First-principles data

At the rev-vdW-DF2 level, c-C(CHCH2)CHCHCHCH/Co(0001) shows a nearest surface Co distance from adsorbate C of 1.99 Å and a longest carbon-carbon bond length in the adsorbate of 1.47 Å.